Simulation summary

1. BiGaO3 [R3c]: HSE06+BSE index of refraction at 589 nm (excitons included) 2.572
2. Cu2SiO4 [I-42d, No. 122]: DFT (PBEsol) E_f -1.38 eV/atom
3. RbMg3ZnPAs2 [Pmm2]: LAK theoretical minimum direct energy gap 1.706 eV
4. Ce3Tl3Se2STe3 [Cm, No. 8]: PET-OMat-S (machine-learned potential) average volume per atom 34.4 Å³/atom
5. scandium arsenate (ScAsO4) [P2/c, No. 13]: DFT-LDA m_e* 0.87 m_0
6. magnesium telluride (MgTe) [F-43m, No. 216]: DFT (PBEsol) average high-frequency dielectric constant 5.649, zero-frequency electronic refractive index (directional average) 2.377, birefringence Δn (n_e − n_o) 0.000
7. CaNiC2 [Amm2, No. 38]: r2SCAN meta-GGA average volume per atom 12.5 Å³/atom
8. Au2ZnSiS2Se2 [C2]: HSE06 hybrid DFT E_f -0.37 eV/atom
9. HfTiTa6Si4 [Amm2, No. 38]: HSE06 hybrid DFT E_f -0.70 eV/atom
10. Ba2SrCaTa2O9 [P-3m1, No. 164]: DFT (PBEsol) E_f -3.12 eV/atom
11. TaNiCuSi2 [I-4m2, No. 119]: SevenNet-0 (machine-learned potential) E_f -0.35 eV/atom
12. LuAuOSe [Cmme]: DFT (PBEsol) E_f -1.86 eV/atom